Calculated properties

1. KNpF8 (space group P4/nmm): r2SCAN shifted to the HSE06 gap with spin–orbit coupling long-wavelength refractive index 1.86, electronic contribution to the dielectric constant 3.45, 589 nm refractive index 1.98, long-wavelength refractive-index anisotropy 0.016, birefringence at a wavelength of 589 nm 0.010, Abbe coefficient 6.4
2. Nd4Zr3O12 (space group P-1): r2SCAN shifted to the HSE06 gap long-wavelength refractive index 2.01, electronic contribution to the dielectric constant 4.03, 589 nm refractive index 2.04, long-wavelength refractive-index anisotropy 0.038, birefringence at a wavelength of 589 nm 0.041, Abbe coefficient 40
3. Tl2Ag2ThS4 (space group C2/m): r2SCAN+rVV10 shifted to the HSE06 gap long-wavelength refractive index 2.73, electronic contribution to the dielectric constant 7.47, 589 nm refractive index 3.02, long-wavelength refractive-index anisotropy 0.077, birefringence at a wavelength of 589 nm 0.082, direct optical absorption onset E_onset at 1 μm⁻¹ 2.34 eV
4. BiNiNbO5 (space group P-1): r2SCAN+U shifted to the HSE06 gap long-wavelength refractive index 2.12, electronic contribution to the dielectric constant 4.50, 589 nm refractive index 2.18, long-wavelength refractive-index anisotropy 0.060, birefringence at a wavelength of 589 nm 0.063, Abbe coefficient 26
5. La2SbS5Br (space group Pnma): r2SCAN shifted to the HSE06 gap long-wavelength refractive index 2.76, electronic contribution to the dielectric constant 7.64, 589 nm refractive index 3.47, long-wavelength refractive-index anisotropy 0.603, birefringence at a wavelength of 589 nm 1.869, direct optical absorption onset E_onset at 1 μm⁻¹ 2.19 eV
6. Y2Ti3O9 (space group Pnma): r2SCAN shifted to the HSE06 gap long-wavelength refractive index 2.24, electronic contribution to the dielectric constant 5.03, 589 nm refractive index 2.33, long-wavelength refractive-index anisotropy 0.017, birefringence at a wavelength of 589 nm 0.020, Abbe coefficient 20
7. orthorhombic CaZrO3 (space group Pnma): r2SCAN shifted to the HSE06 gap long-wavelength refractive index 1.99, electronic contribution to the dielectric constant 3.95, 589 nm refractive index 2.02, long-wavelength refractive-index anisotropy 0.017, birefringence at a wavelength of 589 nm 0.018, Abbe coefficient 38; vs expt.: refractive index = 2.05 (orthorhombic perovskite, at 589 nm, least principal value)
8. RbUCl5 (space group C2/c): r2SCAN+U shifted to the HSE06 gap long-wavelength refractive index 1.65, electronic contribution to the dielectric constant 2.72, 589 nm refractive index 1.68, long-wavelength refractive-index anisotropy 0.056, birefringence at a wavelength of 589 nm 0.062, Abbe coefficient 33
9. Ba2YBiO6 (space group R-3): r2SCAN shifted to the HSE06 gap long-wavelength refractive index 2.01, electronic contribution to the dielectric constant 4.06, 589 nm refractive index 2.07, long-wavelength refractive-index anisotropy 0.015, birefringence at a wavelength of 589 nm 0.015, Abbe coefficient 27
10. C2H2N10Rb2 (space group P21/c): r2SCAN+rVV10 shifted to the HSE06 gap long-wavelength refractive index 1.71, electronic contribution to the dielectric constant 2.91, 589 nm refractive index 1.73, long-wavelength refractive-index anisotropy 0.166, birefringence at a wavelength of 589 nm 0.177, Abbe coefficient 42
11. PuS2O9 (space group P-1): r2SCAN shifted to the HSE06 gap long-wavelength refractive index 1.74, electronic contribution to the dielectric constant 3.02, 589 nm refractive index 1.77, long-wavelength refractive-index anisotropy 0.149, birefringence at a wavelength of 589 nm 0.138, Abbe coefficient 23
12. biphosphammite (NH6PO4): r2SCAN shifted to the HSE06 gap long-wavelength refractive index 1.52, electronic contribution to the dielectric constant 2.30, 589 nm refractive index 1.52, long-wavelength refractive-index anisotropy 0.061, birefringence at a wavelength of 589 nm 0.062, Abbe coefficient 86; vs expt.: refractive index = 1.53 (single crystal, n0), size of the birefringence = 0.045 (single crystal)